{"compound": "bare α-Al2O3(0001)", "system": "ordered monolayer of the phosphonic acid C12H24F3O3P (R-PO(OH)2 → RPO3H* + H*, R = 12,12,12-trifluorododecyl, H* on a surface anion), 3.41 molecules per nm², 2 per cell", "method": "r2SCAN+rVV10 on rev-vdW-DF2 geometries", "remark": "this kind of calculation missed its lab check; such changes were mostly too negative; protons moved, so the layer isn't quite the equation's product; includes a rearrangement of the surface", "ΔWF upon coating (vacuum-level offset, band bending not included) [eV]": 0.27}
{"compound": "O-site F in amorphous In-Zn mixed oxide ([In]:[Zn] = 5:1)", "system": "O site with Zn–O = 1.93 Å and In–O = 2.10, 2.14 Å before defect formation", "method": "HSE06 (relaxed in HSE06)", "remark": "a learned potential made the glass; not checked against measurements; one site in one model; the ion has left its site, so it's more like an interstitial near a neutral vacancy; includes a lasting rearrangement of the glass", "(−1/+1) charge transition level below the CBM [eV]": -1.23}
{"compound": "IrF4 adsorbed on Ir(211)", "method": "rev-vdW-DF2", "remark": "some starts fell apart, so it may be short-lived", "shortest Ir(adsorbate)–Ir(surface) bond length [Å]": 2.33, "d_min(F–Ir), adsorbate F to surface Ir [Å]": 2.21, "maximum Ir-F bond length within the adsorbate [Å]": 2.03}
{"compound": "zb-AlN:Sc with Sc on 66.7% of cation sites", "system": "zero stress, one Sc32Al16N48 special quasirandom structure (SQS)", "method": "PBEsol", "unit-cell edge length a [Å]": 4.688}
{"compound": "wurtzite GaN with Y on 33.3% of the cation sites", "system": "stress-free, one quasi-random Ga32Y16N48 cell, uniform polarization reversal through the layered hexagonal structure", "method": "LDA", "remark": "not checked against measurements", "transition-state energy for polarization switching, relative to the initial polar state [meV per formula unit]": 233.3, "ΔE between final and initial polarization states, E_final − E_initial, with dopants kept on their original sites [meV per formula unit]": 0.1}
{"compound": "O-vacancy defect near the SiO2/Si(001) interface, structure 2", "system": "2.5 Å from interface 1 in a-SiO2, coordinated by 2 Si", "method": "HSE06", "remark": "one site in one model; this method missed its lab check", "a_iso (29Si, atom with the most spin, q = +1) [MHz]": -1078.4}
{"compound": "reaction H2O2 + SiH2(OH)(SiH2SiH3) → H2O + SiH2(OH)(OSiH2SiH3) in aqueous solution", "system": "pure water as a continuum only, non-dissociated solutes at 1 mol/L", "method": "PBE0-D3(BJ)/SMD//B3LYP-D4", "remark": "checked against only a few measurements", "free energy of reaction ΔG_r (T = 25 °C) [kJ mol⁻¹]": -496.2}
{"compound": "F on O's site in amorphous In-Ga-Zn oxide (In:Ga:Zn = 1:3:2)", "system": "at an O site originally bonded to Ga at 1.79 Å, Zn at 1.94 Å, Zn at 2.10 Å, In at 2.41 Å, Fermi level at the conduction band minimum, against ½F2 and ½O2", "method": "HSE06 (relaxed in HSE06)", "remark": "a learned potential made the glass; not checked against measurements; one site in one model", "defect formation energy E^f[X^q] for q = +1 [eV]": -0.56}